First-principles data

With rev-vdW-DF2, we obtain for the Co_n cluster (n = 2) on a 4H-SiC(0001) slab with all top Si atoms singly H-terminated (lowest energy found, reactions with the surface allowed) (remark: the same calculation in r2SCAN+rVV10 missed its lab check; it reacts with the surface, and a lower structure may well be missing) a binding energy per atom against isolated adatoms (positive if bound) of 0.41 eV, an energy per atom relative to the bulk metal of 2.10 eV and a binding energy per atom against free atoms (positive if bound) of 3.07 eV.

Calculations on gaseous Nb(NtBu)Br3 with PBE0-D3(BJ) yield a dipole moment of 2.95 D, a HOMO energy of -7.91 eV, a calculated HOMO-LUMO gap of 5.27 eV, a zero-point energy of 339.7 kJ/mol, a standard entropy at 298 K of 498 J/(mol K) and a harmonic wavenumber of the strongest infrared band of 1308 cm-1.

With PBE0-D3(BJ)//ωB97X-D3(BJ), we obtain for the gas-phase dissociative ionization e⁻ + NbO(OMe)3 → Nb(OMe)3 + O⁺ + 2 e⁻ (remark: not checked against measurements) a thermochemical threshold energy at 0 K of 21.47 eV.

Calculations on the reaction O-H* + MoCp2H2 → O-MoH(C5H5)2* + H2 (MoCp2H2 = bis(cyclopentadienyl)dihydridomolybdenum) on Cu2O(100) with 5.6 bridging OH per nm² (a model of copper's native oxide) (1.43 nm² cell) with optB88-vdW//r2SCAN+rVV10 (remark: r2SCAN+rVV10 missed its lab check on barriers; a higher saddle may lie on the way; an unconfirmed saddle) yield an activation barrier (from the adsorbed state) of 2.08 eV and a transition-state energy (relative to the separated reactants) of 1.02 eV.

With LAK + Boltzmann transport with a constant mean free path, we obtain for NbPtGe in #62 (crystal structure from r2SCAN, cell edges b, a, c in order of increasing length) (remark: not checked against measurements) a transverse orbital magnetoresistance Δρ/ρ (averaged over three axes, with field times mean free path at 100 T nm) of 2.6 %, a transverse orbital magnetoresistance Δρ/ρ (averaged over three axes, with field times mean free path at 1000 T nm) of 74 %, a longitudinal orbital magnetoresistance Δρ/ρ (averaged over three axes, with field times mean free path at 100 T nm) of 1.8 % and a longitudinal orbital magnetoresistance Δρ/ρ (averaged over three axes, with field times mean free path at 1000 T nm) of 38 %.

With r2SCAN, we obtain for HfO2 in P21/c (baddeleyite structure, axes a < b < c, β = 100°, in shear on (011) along [100], other stresses relaxed) (remark: past the peak, where the crystal may have given way) a distance between the Hf-O neighbours that the load stretches most (at 12.2% shear strain) of 2.654 Å.

Calculations on a Zn atom (bonded to 4 O; to 5 O without the defect; 2.44 Å from the defect) at an O vacancy holding two H (charge +2; as one H on metal and a hydroxyl; the missing O was bonded to 3 In and 1 Zn; nearest metals In at 2.0 Å, In at 2.3 Å, In at 2.4 Å, Zn at 2.4 Å and Zn at 3.0 Å) in amorphous InGaZnO4 (a-InGaZnO4) with r2SCAN (remark: such values missed their lab check; a learned potential made the glass) yield a quadrupole coupling C_Q of ⁶⁷Zn of 21.9 MHz and a field-gradient asymmetry η of 0.76.

Calculations on the gas-phase ion-pair dissociation e⁻ + TaF3(OH) → TaF2(OH)⁺ + F⁻ + e⁻ with B2GP-PLYP-D3(BJ)//ωB97X-D3(BJ) (remark: not checked against measurements) yield a thermochemical threshold energy at 0 K of 9.84 eV.

With B2GP-PLYP-D3(BJ)//ωB97X-D3(BJ), we obtain for the gas-phase ion-pair formation e⁻ + TiCl(NH3) → Ti(NH3)⁺ + Cl⁻ + e⁻ (remark: not checked against measurements; a ground state's spin is unsure) a thermochemical threshold energy at 0 K of 6.55 eV.

Calculations on N trapped at a vacancy of Cu in CuAl2 in I4/mcm (N next to 4 Al) with r2SCAN yield a shortest N-Al distance of 1.87 Å, a distance of N from the nearest ideal Al site (an occupied one) of 1.72 Å and a distance of N from the nearest vacated Cu site of 2.8 Å.

Calculations on a (111) superlattice of perovskite SrTiO3 and CaHfO3 (2 and 2 cation planes in turn, stress-free, space group R3, pseudocubic axes a ≤ b ≤ c) with PBEsol (remark: the same calculation in PBEsol on the r2SCAN+rVV10 structure missed its lab check) yield an optical permittivity along a of 5.04, an optical permittivity along b of 5.04 and an optical permittivity along c of 5.05.

With ωB97M-V/C-PCM//B3LYP-D4, we obtain for the aqueous cleavage of the B-O bond of B(OH)2-OSi(OH)3 (a cluster model of borosilicate glass) by H2O2 (keeping its O-O bond) (3 additional explicit water molecules, 1 M etchant, associative mechanism) (remark: this method missed its lab check; in ωB97M-V/SMD it lies below a neighboring minimum, so is no barrier from that side) a Gibbs energy of the first transition state relative to the separated reactants (B-O forms and H transfer, 25 °C) of 50.0 kJ/mol.